Computed values

crystal; space group; functional; elastic modulus c11 [GPa]; elastic modulus c12 [GPa]; elastic modulus c13 [GPa]; elastic modulus c22 [GPa]; elastic modulus c23 [GPa]; elastic modulus c33 [GPa]
Ca8AgIn2; No. 12; r2SCAN; 38.7; 17.7; 15.7; 54.0; 19.6; 41.5